InNi2PdSb (P3m1) by r2SCAN+rVV10 -> energy of formation -0.25 eV per atom
NiZnYGe2 (I-4m2) by GGA-PBEsol -> energy of formation -0.62 eV per atom
Y2Ge3 (Immm) by LDA (remark: doubtful: it includes the strain energy of another functional's geometry) -> energy of formation -0.83 eV per atom
GaAgMgCa (F-43m) by vdW-DF3-opt2 (remark: doubtful: it includes the strain energy of another functional's geometry) -> energy of formation -0.33 eV per atom
Ir6CoGa5 (Immm) by GGA-PBEsol -> energy of formation -0.30 eV per atom
Cu3AgAl4O8 (R-3m) by r²SCAN -> energy of formation -2.25 eV per atom
Mn2PbBr6 (C2/m), free-standing 2D crystal, 1-layer-thick film by r2SCAN+D3(BJ) -> energy of formation -1.31 eV per atom
PdCo3 (P6_3/mmc) by MACE-MPA-0 (machine-learned potential) -> energy of formation 0.05 eV per atom